Computed values

[r²SCAN] Ti [P6_3/mmc], Zn substituting for Ti at the unstable stacking fault for 1/3[-12-10] slip on (10-10) (remark: this method probably overstates the magnetism): magnetic moment of Zn (on the site nearest the fault plane) = 0.01 μB, magnetic moment of Zn (far from the fault) = 0.00 μB